{"formula": "adsorbed B monomer on ML 1T-HfS2", "xc": "HSE06//r2SCAN+rVV10", "remark": "the same calculation in r2SCAN+rVV10 missed its lab check on barriers; the program warned about an electronic state; may depend on the cell and k-mesh", "hopping diffusion barrier in the easiest direction [eV]": 0.376}
{"formula": "single Zn adatom on TiN(111) with 1 ML of O occupying the sites of the next N layer", "xc": "rev-vdW-DF2", "remark": "the same calculation in r2SCAN+rVV10 missed its lab check on barriers; the search for paths was incomplete; a saddle lies slightly off the traced path; an idealized termination", "hopping diffusion barrier in the easiest direction [eV]": 0.010}
{"formula": "a single W adatom on Cu(100) under 3% of biaxial compression", "xc": "DFT-PBEsol", "remark": "not checked against measurements; the adatom is metastable, as it's lower once it enters or rearranges the surface; functionals disagree on its spin", "hopping diffusion barrier in the easiest direction [eV]": 0.756, "barrier for exchange with a surface atom [eV]": 0.634}
{"formula": "one V adatom on Si(111):Cl (one Cl on each surface Si)", "xc": "r2SCAN+rVV10", "remark": "this method missed its lab check on barriers; a lower site may have been missed; the adatom is metastable, as it's lower once it enters or rearranges the surface; it may sink or react before it hops; may depend on the cell and k-mesh", "hopping diffusion barrier in the easiest direction [eV]": 0.410}
{"formula": "a single In adatom on Pt(111)", "xc": "r2SCAN+rVV10", "remark": "this method missed its lab check on barriers; the program warned about an electronic state", "hopping diffusion barrier in the easiest direction [eV]": 0.107}
{"formula": "single Na atom adsorbed on bare Ge(100) in the p(2×2) asymmetric-dimer reconstruction", "xc": "HSE06//r2SCAN+rVV10", "remark": "the same calculation in r2SCAN+rVV10 missed its lab check on barriers; it lies within the top layers, so is no ordinary adatom; may depend on the cell and k-mesh", "hopping diffusion barrier in the easiest direction [eV]": 0.050, "hopping diffusion barrier in the second easiest direction [eV]": 0.202}
{"formula": "O/Zr(0001) (single adatom)", "xc": "r2SCAN+rVV10", "remark": "this method missed its lab check on barriers; the slab's magnetism may be an artefact", "hopping diffusion barrier in the easiest direction [eV]": 0.838}
{"formula": "a single Pt adatom on Au(100)", "xc": "r2SCAN+rVV10", "remark": "this method missed its lab check on barriers", "hopping diffusion barrier in the easiest direction [eV]": 1.267, "barrier for exchange with a surface atom [eV]": 0.201}
{"formula": "a single Mn adatom on bare MgO(100)", "xc": "rev-vdW-DF2", "remark": "the same calculation in r2SCAN+rVV10 missed its lab check on barriers", "hopping diffusion barrier in the easiest direction [eV]": 0.510}
{"formula": "Pt/Ir(110) (single adatom)", "xc": "DFT-PBEsol", "remark": "the same calculation in r2SCAN+rVV10 missed its lab check on barriers", "hopping diffusion barrier in the easiest direction [eV]": 0.974, "hopping diffusion barrier in the second easiest direction [eV]": 1.529, "barrier for exchange with a surface atom [eV]": 1.281}
{"formula": "isolated Ni atom adsorbed on 1L-WS2 at +3% biaxial strain", "xc": "r2SCAN+rVV10", "remark": "this method missed its lab check on barriers", "hopping diffusion barrier in the easiest direction [eV]": 0.886}
{"formula": "isolated Ir adatom on strained Ti(0001) (in-plane εxx = εyy = −3%)", "xc": "r2SCAN+rVV10", "remark": "not checked against measurements; probably depends on the cell's size; the clean slab's structure differs between functionals", "hopping diffusion barrier in the easiest direction [eV]": 0.289}
{"formula": "Y/W(100) (single adatom)", "xc": "DFT-PBEsol", "remark": "the same calculation in r2SCAN+rVV10 missed its lab check on barriers", "hopping diffusion barrier in the easiest direction [eV]": 0.865, "hopping diffusion barrier in the second easiest direction [eV]": 1.117}
{"formula": "adsorbed Sb monomer on ML 1T-PtS2", "xc": "rev-vdW-DF2", "remark": "the same calculation in r2SCAN+rVV10 missed its lab check on barriers; functionals disagree on its spin", "hopping diffusion barrier in the easiest direction [eV]": 0.025}
{"formula": "isolated platinum adatom on the (111) surface of rhodium subjected to 3% tensile biaxial strain", "xc": "DFT-PBEsol", "remark": "not checked against measurements", "hopping diffusion barrier in the easiest direction [eV]": 0.148}
{"formula": "single Ir adatom on 1L-MoTe2", "xc": "rev-vdW-DF2", "remark": "the same calculation in r2SCAN+rVV10 missed its lab check on barriers", "hopping diffusion barrier in the easiest direction [eV]": 1.090}
{"formula": "isolated tantalum adatom on the (111) surface of aluminum subjected to 1.5% tensile biaxial strain", "xc": "r2SCAN+rVV10", "remark": "not checked against measurements; the adatom is metastable, as it's lower once it enters or rearranges the surface", "hopping diffusion barrier in the easiest direction [eV]": 0.227, "barrier for exchange with a surface atom [eV]": 0.204}
{"formula": "single Cu adatom on monolayer h-BN under 1.5% of biaxial tension", "xc": "HSE06//r2SCAN+rVV10", "remark": "the same calculation in r2SCAN+rVV10 missed its lab check on barriers", "hopping diffusion barrier in the easiest direction [eV]": 0.075}
{"formula": "Pd/NiAl(110) (single adatom, bare surface)", "xc": "rev-vdW-DF2", "remark": "the same calculation in r2SCAN+rVV10 missed its lab check on barriers", "hopping diffusion barrier in the easiest direction [eV]": 0.341}
{"formula": "W monomer on Ta(110) with a quarter of the first-layer atoms replaced by Pd", "xc": "RPBE", "remark": "not checked against measurements; the added element's arrangement is assumed", "hopping diffusion barrier in the easiest direction [eV]": 1.187, "barrier for exchange with a surface atom [eV]": 0.911}
{"formula": "Ti/Os(0001) (single adatom)", "xc": "r2SCAN+rVV10", "remark": "this method missed its lab check on barriers", "hopping diffusion barrier in the easiest direction [eV]": 0.440}
{"formula": "C/Mo(211) (single adatom)", "xc": "RPBE", "remark": "the same calculation in r2SCAN+rVV10 missed its lab check on barriers", "hopping diffusion barrier in the easiest direction [eV]": 0.889, "hopping diffusion barrier in the second easiest direction [eV]": 0.950}
{"formula": "Al/Ag(110) (single adatom)", "xc": "DFT-PBEsol", "remark": "the same calculation in r2SCAN+rVV10 missed its lab check on barriers", "hopping diffusion barrier in the easiest direction [eV]": 0.229, "hopping diffusion barrier in the second easiest direction [eV]": 1.018, "barrier for exchange with a surface atom [eV]": 0.190}
{"formula": "Si/Nb(100) (single adatom)", "xc": "RPBE", "remark": "the same calculation in r2SCAN+rVV10 missed its lab check on barriers", "hopping diffusion barrier in the easiest direction [eV]": 1.847, "barrier for exchange with a surface atom [eV]": 1.861}